DFT results

| crystal | system | method | remark | log₁₀(k_TST/s⁻¹) per bond (80 °C, [etchant] = 1 M) |
|---|---|---|---|---|
| Si–N bond cleavage by aqueous OH⁻ in the silicon nitride cluster model Si(OH)3-N(SiH3)2 | 3 further explicit waters, etchant at 1 mol/L, associative path | PBE0-D3(BJ)/SMD//B3LYP-D4 | this method missed its lab check; the change with temperature is unreliable; ωB97M-V's Si-N barriers are far below those from measured etch rates | 1.6 |